Computed values

With DFT (r2SCAN), we obtain for Pd2TcZr3 in P4/mmm, tetragonal an E_form of -0.6 eV per atom.

Calculations on LaOI in P4/nmm with rev-vdW-DF2 yield an E_form of -2.9 eV per atom.

Calculations on Ru3Al2B2 in Cmmm with DFT (r2SCAN) yield an E_form of -0.5 eV per atom.

With HSEsol, we obtain for Ti3GeO8 in P2/m an E_form of -2.9 eV per atom.

With DFT (r2SCAN), we obtain for ScLa3O6 in Ia-3, cubic an E_form of -3.6 eV per atom.

With DFT (r2SCAN), we obtain for YLa2O3 in P-3m1, trigonal an E_form of -3.1 eV per atom.

With r²SCAN+D4, we obtain for Bi3AsS3 in R3m an E_form of -0.3 eV per atom.

Calculations on Hf4SbN3 in P6_3/mmc, hexagonal with DFT (r2SCAN) yield an E_form of -1.5 eV per atom.